Simulation summary

LuPdAl [#189] by DFT-r2SCAN -> bandwidth of hyperbolic dispersion 0.00 eV, mean ε2 over 800–2500 nm (interband only, no Drude term) 33
La2GaSi2 [#71] by DFT-r2SCAN -> La 5d orbital occupancy per atom 2.2, barycentre of the filled part of the La 5d band referenced to the Fermi energy -1.91 eV, La 4f orbital occupancy per atom 0.1, barycentre of the filled part of the La 4f band referenced to the Fermi energy -1.47 eV, Ga 4s orbital occupancy per atom 1.2, barycentre of the filled part of the Ga 4s band referenced to the Fermi energy -5.89 eV
Ba2AgIn4Sn3 [#115] by DFT-r2SCAN -> mean atoms-in-molecules (AIM) charge on Ba 1.30 e, mean atoms-in-molecules (AIM) charge on Ag -0.60 e, mean atoms-in-molecules (AIM) charge on In -0.08 e, mean atoms-in-molecules (AIM) charge on Sn -0.56 e
K2Zn2(SO4)3 [P213] by r²SCAN shifted to the HSE06 gap -> optical absorption edge at 10 μm⁻¹ (direct transitions only) 8.49 eV, direct absorption coefficient at 589 nm 0.00 per μm, limiting efficiency of a 0.5-micrometre-thick solar cell based on the direct absorption spectrum 0.0 %